Computed values

| crystal | space group | system | functional | remark | result | experiment |
|---|---|---|---|---|---|---|
| rock-salt lithium chloride | Fm-3m | +0.8% uniaxial strain along [001] | GW (G0W0@PBE) | - | calculated VBM–CBM gap 9.03 eV | unstrained LiCl (Fm-3m): band gap = 9.5 eV (approximate, exciton absorption not clearly separated, optical absorption) |
| CoNiSn2 | Pmma | - | LDA | doubtful: it includes the strain energy of another functional's geometry | E_f -0.20 eV/atom | - |
| Mg2ZrSnO6 | Fm-3m | - | PBE | without LO-TO splitting | highest-frequency Γ mode without LO–TO splitting 875 cm^-1 | - |
| Mg14CuCoO16 | P4/mmm | -1.5% biaxial strain in the (001) plane | PET-OMat-S (machine-learned potential) | - | ΔE vs. the undeformed cell 3.881 meV per atom; ⟨σ_∥⟩ (tension positive) -4.388 GPa | - |